Simulation summary

compound & space group & functional & effective mass of electrons [mₑ] \\
\hline
ordered Hf0.5Ti0.5Ge0.5Si0.5O4 & #119 & DFT (PBEsol) & 0.38 \\